Computed values

## tetragonal Ta₂Ge [#140], neutral v_{Ge}, 24-atom cell, Ta-rich
rVV10 results
formation enthalpy: 1.16 eV

## monoclinic Pt₂AuZn₆(100) surface [#12], 8.1 Å film
DFT (r2SCAN) results
electronic DOS in a window of about ±0.2 eV centered on the Fermi energy: 0.326 states/eV per atom

## monoclinic Nb₅GaSn₂(100) surface [#15], 10.6 Å film
rev-vdW-DF2 results
workfunction: 4.51 eV

## orthorhombic HgZn₃STe₃(010) surface [#38], 8.5 Å film
hybrid DFT (HSE06) results
ionization potential (IP): 5.70 eV

## orthorhombic Sr₅Si₂As [#69], Ge_{As}, 1 in 4
DFT (r2SCAN) results
unit cell dimension a: 11.49 Å
unit-cell parameter b: 11.49 Å
lattice parameter c: 15.45 Å
average distance from the dopant site to its 10 nearest neighbors: 3.499 Å
volumetric strain based on volume per atom: 0.677 %

## Mo8P5 [Pm], neutral Mo vacancy (site 5 of 8), 26-atom cell
DFT (r2SCAN) results
mean outward relaxation of the nearest neighbours around the defect: -0.115 Å
largest displacement of a host atom: 0.152 Å

## orthorhombic V₁₂AuGa₃ [#47], neutral Va_{Ga} (site 2 of 2), 32-atom cell, from the pure elements
DFT (r2SCAN) results
formation enthalpy: 3.99 eV

## V7Co6 [R-3m], (10-11) surface, 4.0 Å film
r2SCAN+rVV10 results
surface formation energy: 3.53 J/m^2

## tetragonal Pb₄SnSe₂Te₃(100) surface [#107], 6.7 Å film
HSEsol results
calculated E_g^dir: 0.961 eV

## orthorhombic Ir₆Rh₆TiAl₃ [#42]
hybrid DFT (HSE06) results
E_form: -0.61 eV atom⁻¹

## tetragonal CaAg₂GaS₄ [#121]
hybrid DFT (HSE06) results
electronic DOS in a window of about ±0.4 eV centered on the Fermi energy: 0.194 states/eV per atom

## trigonal Nb₁₂Ga₆BC₅ [#162]
DFT (r2SCAN) results
calculated electronic band gap: 0.00 eV

## tetragonal MnPd₅S [#123], Co_{Mn}, 1 in 4
optPBE-vdW results
electronic DOS in a window of about ±0.4 eV centered on the Fermi energy: 0.567 states/eV per atom
electron spin polarization in an energy window around E_F: -8.56 %
cell spin magnetic moment: 17.28 μ_B
maximum local spin moment: 4.057 μ_B

## orthorhombic CrMn₅ [#38]
MEAM (force field) results
bulk modulus B: 143 GPa

## tetragonal MnPd₆Ni [#123], Co_{Ni}, 1 in 4
DFT (r2SCAN) results
unit cell dimension a: 3.861 Å
lattice parameter c: 7.764 Å
average distance from the dopant site to its 12 nearest neighbors: 2.721 Å
volumetric strain based on volume per atom: 0.174 %

## trigonal Mg₂MnPd₃ [#164]
DFT (r2SCAN) results
remark: not the ground state
electronic DOS in a window of about ±0.4 eV centered on the Fermi energy: 0.394 states/eV per atom
electron spin polarization in an energy window around E_F: -15.72 %
maximum local spin moment: 4.278 μ_B

## TaW2 [C2/m], (001) surface, 12.1 Å film
N12 results
electronic DOS in a window of about ±0.2 eV centered on the Fermi energy: 0.686 states/eV per atom

## monoclinic InGaN₂ [#7], neutral v_{Ga} (site 1 of 2), 32-atom cell, from the pure elements
MS0 results
remark: doubtful: it includes the strain energy of another functional's geometry
formation enthalpy: 6.43 eV

## tetragonal NbAuAl(110) surface [#107], 8.4 Å film
MS0 results
workfunction: 4.26 eV

## InAl2NAs2 [P3m1]
DFT (PBEsol) results
volume per atom: 20.0 Å³ per atom

## monoclinic MgGe₂I₆ [#12], two-dimensional (2D) nanosheet, 2 layers
hybrid DFT (HSE06) results
ionization potential (IP): 6.21 eV

## tetragonal Ga₃NP₂(100) surface [#119], 3.6 Å film
PBEsol+D3(BJ) results
ionization potential (IP): 4.98 eV

## rhombohedral Ga₄PSb₃ [#160], In_{Ga} (site 1 of 4), 1 in 16
SG4 results
remark: doubtful: it includes the strain energy of another functional's geometry
energy of substitution: 0.50 eV

## rhombohedral Pt₂NiAl₃ [#160]
DFT (r2SCAN) results
unit cell dimension a: 4.047 Å
lattice parameter c: 20.87 Å

## tetragonal Rh₃CuAl₂ [#123], neutral v_{Rh} (8-fold site), 24-atom cell
vdW-DF-cx results
electronic DOS in a window of about ±0.4 eV centered on the Fermi energy: 0.507 states/eV per atom

## monoclinic Bi₂Sb₄S₄Te₅ [#8], two-dimensional (2D) nanosheet, 1 layer
r2SCAN+D3(BJ) results
cleaving energy: 0.30 J/m^2

## monoclinic Au₄In₃Sn₃Sb₂ [#8], neutral v_{Sb} (site 2 of 2), 36-atom cell
vdW-DF-C09 results
electronic DOS in a window of about ±0.4 eV centered on the Fermi energy: 0.398 states/eV per atom

## tetragonal LuPt₂Si₂ [#129]
DFT (r2SCAN) results
unit cell dimension a: 4.102 Å
lattice parameter c: 9.953 Å

## Y2NiZn [P4/mmm]
mBEEF results
electronic DOS in a window of about ±0.2 eV centered on the Fermi energy: 0.596 states/eV per atom
avg. Fermi velocity v_F: 4.830 10⁵ m/s

## tetragonal Sr₂FeAlO₆ [#123], Ge_{Al}, 1 in 4
r2SCAN+rVV10 results
maximum local spin moment: 2.889 μ_B

## tetragonal InAl₅ [#123], Ge_{Al} (site 1 of 3), 1 in 20
r2SCAN+SOC results
energy of substitution: 0.51 eV

## monoclinic VWRu₂Ni₄Si₁₀ [#5]
DFT (PBEsol) results
E_form: -0.38 eV atom⁻¹